## Nb2WAu2 [#139]
GGA-PBEsol results
stiffness matrix element C33: 309.0 GPa
stiffness matrix element C44: 83.95 GPa
ħω_p (directional average): 3.464 eV
bare in-plane plasma frequency ω_p,ab: 3.161 eV
ħω_p,c: 4.001 eV
direction-averaged ρλ: 17.84 10⁻¹⁶ Ω m²

## HfSTe [#166]
rVV10 results
E_form: -1.21 eV per atom